Calculated properties

r²SCAN+rVV10 gives a neutral S monovacancy (V_S) in HfSnS4 (P-3m1) (S-rich limit) a formation energy of 2.26 eV.
LDA gives Ba3AlSnF5 (R-3m) a formation energy of -3.14 eV/atom.
VASP (mBJ) gives the GaSb system at a strain level of −2 percent a radiative coefficient B of 1.94 10⁻¹⁰ cm³/s, a log10 of the direct hole Auger coefficient Cp of -28.33 cm⁶/s and a height of the lowest X or L valley of 0.0231 eV.
r²SCAN, with faces that a learned potential relaxed and DFT didn't gives Nd2AlO3N (I4mm) a formation energy of a 5 nm particle, from slabs that a learned potential relaxed and DFT didn't of -2.875 eV per atom.
r2SCAN predicts that Gd3Ni (Pnma) has a calculated band gap of 0.00 eV.
DD-r²SCANH with spin-orbit coupling predicts that AcOBr (P4/nmm) has an excess of the least direct gap over the band gap by DD-r2SCANH of 0.00 eV.
r2SCAN gives SrLu2O4 (Pnma) a density of 8.56 g/cm³, an energy above competing phases of -26 meV/atom and a cohesive energy of 6.75 eV/atom.
VASP (PBE, half hole) gives the H2N–Si(μ-O)Si(NH)–NH2 dimer unit a O 1s shift of -0.66 eV and a Si 2p shift of the right atom of 1.71 eV.